crystal & space group & system & functional & remark & total reaction energy per atom removed [eV] \\
\hline
SnF4(001) & - & reaction Sn* + 4 F* + 2 H2(g) → Sn vacancy + SnH2F2(g) + 2 HF(g) at a top Sn atom (originally bonded to 6 F), 1.65 nm² cell & HSE06-D3(BJ)//r2SCAN+rVV10 & r2SCAN+rVV10 missed its lab check on which materials etch & 4.21 \\
bulk crystalline GaF$_3$ & R-3c & etch reaction GaF3(s) + CF3COOH(g) → GaF2(CF3COO)(g) + HF(g) & RPBE//r2SCAN+rVV10 & only r2SCAN+rVV10 has a lab check's verdict & 0.99 \\
bulk PdCl2 & Pnnm & etch reaction PdCl2(s) + 2 PMe3(g) → PdCl2(PMe3)2(g) & rev-vdW-DF2//r2SCAN+rVV10 & only r2SCAN+rVV10 has a lab check's verdict & -2.14 \\
bulk NiF2 & P42/mnm & etch reaction NiF2(s) + HBr(g) → NiFBr(g) + HF(g) & rev-vdW-DF2//r2SCAN+rVV10 & only r2SCAN+rVV10 has a lab check's verdict & 1.75 \\